Calculated properties

When Au on Hf's site in HfC (space group Fm-3m) is calculated with r²SCAN, the Bader charge on Au is 0.34 e, the local magnetic moment on Au is 0 μB, the relaxation volume ΔV_rel is -0.7 Å³ and the nearest Au–C separation is 2.34 angstrom.

We ran r²SCAN on a single interstitial Au atom in a-TiB2 (relaxation started from the biggest holes in the network, averaged over sites) (remark: a learned potential made the glass) and found that its net atomic charge of Au from Bader analysis, saddle point of the easiest hop is -0.83 e, its volume assigned to gold by Bader partitioning at the transition state of the lowest-activation-energy hop is 19.2 Å³, its magnetic moment of Au at the saddle point of the lowest-barrier hop is 0 μB and its shortest interatomic distance to Au at the saddle point of the minimum-barrier jump is 2.12 angstrom.